Simulation summary

Q: What does r²SCAN+rVV10 give for (ethylcyclopentadienyl)(pyrrolyl)ruthenium adsorbed on a full inhibitor layer of bis(dimethylamino)dimethylsilane (bound by SiMe2(NMe2)2 + H* → SiC4H12N* + C2H7N; 2.1 per nm²), less one molecule per cell, on amorphous SiO2 with 4.1 OH per nm² (1.45 nm² cell) (remark: not checked against measurements; one patch of a glass that a learned potential made; the reference layer relaxed to a lower form; the slab has a lower form)?
A: The molecular ΔE_ads (negative for binding) is -1.03 eV.